Formula & System & Method & Remark & net spin moment, q = -1 [μB] & Shortest interatomic distance from the O atom to a bonded neighbour, Si, charge state -1 [Å] & IAO atomic charge of O for the defect in charge state -1 [e] & max. Hirshfeld spin per atom (C, q = -1) [μB] \\
\hline
interstitial O near the interface of SiO2 on 4H-SiC(1-100) & 0.1 Å into the amorphous SiO2 from interface 2, bonded to 1 C + 2 Si at charge +2, bonded to 2 Si at charge -2 & HSE06 & one site in one model; its rebonding leaves an atom further out short of a bond; its depth differs with its charge & 1 & 1.583 & -0.94 & 0.55 \\